Crystal	Symmetry	System	Theory	Theoretical energy band gap [eV]
Al6P3AsSb2	P3m1	on the lattice of Ga6P3AsSb2	HSE06	0.9
C12H12Cl12	P-1	-	DSH	8.2
Ga4TeSe3	P63mc	+0.5% uniaxial strain along [1-100]	r2SCAN+D4	0.8
TiSnTaS6 (titanium tin tantalum sulfide)	P3m1	uniaxial strain ε = -1% along [11-20]	HSE06+D3(BJ)	0.0